Task: estimate the GFN1-xTB (tight binding) result for bcc Pd.
Answer: ΔE vs. HCP 8.81 meV atom⁻¹

Task: estimate the GFN1-xTB (tight binding) result for bcc Ru.
Answer: ΔE vs. HCP 557.0 meV atom⁻¹